Simulation summary

hexagonal calcium monophosphide (P-62m, No. 189), at a temperature of 300 K; r2SCAN meta-GGA; median mean free path of heat-carrying phonons 27 nm; median group velocity of heat-carrying phonons 3.5 km s⁻¹; median relaxation time τ of the heat carriers 7.9 ps
LaSiF7 (P21/c), at 300 K; r2SCAN meta-GGA; median mean free path of heat-carrying phonons 13 nm; median group velocity of heat-carrying phonons 2.7 km s⁻¹; median relaxation time τ of the heat carriers 4.7 ps
orthorhombic Nd4O4Se3 (Amm2, No. 38), at a temperature of 300 K; r2SCAN meta-GGA; median mean free path of heat-carrying phonons 21 nm; median group velocity of heat-carrying phonons 2.3 km s⁻¹; median relaxation time τ of the heat carriers 10 ps
α-titanium nitride iodide, at a temperature of 300 K; r2SCAN+rVV10; median mean free path of heat-carrying phonons 29 nm; median group velocity of heat-carrying phonons 2.8 km s⁻¹; median relaxation time τ of the heat carriers 14 ps
Cu2PdO4 (P-1), at 300 K; r2SCAN meta-GGA; median mean free path of heat-carrying phonons 54 nm; median group velocity of heat-carrying phonons 3.0 km s⁻¹; median relaxation time τ of the heat carriers 16 ps
orthorhombic Ti2PtBa4O10 (Cmce, No. 64), at a temperature of 600 K; r2SCAN meta-GGA; median mean free path of heat-carrying phonons 4.8 nm; median group velocity of heat-carrying phonons 2.4 km s⁻¹; median relaxation time τ of the heat carriers 2.1 ps
Dy3CuGeS7 (P63), at 600 K; r2SCAN meta-GGA; median mean free path of heat-carrying phonons 20 nm; median group velocity of heat-carrying phonons 2.4 km s⁻¹; median relaxation time τ of the heat carriers 6.7 ps
monoclinic SmKP4O12 (C2/c, No. 15), at a temperature of 300 K; r2SCAN meta-GGA; median mean free path of heat-carrying phonons 5.0 nm; median group velocity of heat-carrying phonons 2.2 km s⁻¹; median relaxation time τ of the heat carriers 2.2 ps
Zn2As2O7 (C2/c), at 300 K; r2SCAN meta-GGA; median mean free path of heat-carrying phonons 22 nm; median group velocity of heat-carrying phonons 2.5 km s⁻¹; median relaxation time τ of the heat carriers 6.4 ps
trigonal AlSiAsS (P3m1, No. 156), at a temperature of 600 K; r2SCAN+rVV10; median mean free path of heat-carrying phonons 76 nm; median group velocity of heat-carrying phonons 3.3 km s⁻¹; median relaxation time τ of the heat carriers 20 ps
rhombohedral ordered Cd0.5Zn0.5Te (R3m, No. 160), at a temperature of 300 K; r2SCAN+rVV10; median mean free path of heat-carrying phonons 71 nm; median group velocity of heat-carrying phonons 1.7 km s⁻¹; median relaxation time τ of the heat carriers 46 ps
AlTa4C3 MAX phase, at a temperature of 600 K; r2SCAN meta-GGA; median mean free path of heat-carrying phonons 40 nm; median group velocity of heat-carrying phonons 2.0 km s⁻¹; median relaxation time τ of the heat carriers 20 ps